Compound, Symmetry, Theory, Remark, Adsorption energy of CO by r2SCAN [eV]
NiPdGe₂, P2₁/m, r2SCAN, −1.70 eV and −1.04 eV on other faces, -1.55
ScHf₂N₃ (101̄2) surface, P3̄m1, r2SCAN, -, -1.05